Computed values

TiIrZnGa (space group F-43m) / PBEsol / lowest optical phonon frequency at Γ (imaginary shown as negative): 118.5 cm⁻¹
Ag5Cu4 (space group C2/m, No. 12), magnesium at the silver position (site 2 of 3), sublattice concentration 1/20 / r2SCAN+rVV10 (remark: doubtful: it includes the strain energy of another functional's geometry) / substitution energy E_sub: -0.46 eV
(10-10)-oriented Ca2Pd6Sb3 surface (space group P-62m, No. 189), 13.2 Å thick / PBEsol / surface energy per unit area: 0.71 J m⁻²
Ba2MgZn3Si4 (space group P-4m2, No. 115), gallium at the zinc position (4-fold site), sublattice concentration 1/12 / r2SCAN+SOC (remark: doubtful: it includes the strain energy of another functional's geometry) / substitution energy E_sub: -0.23 eV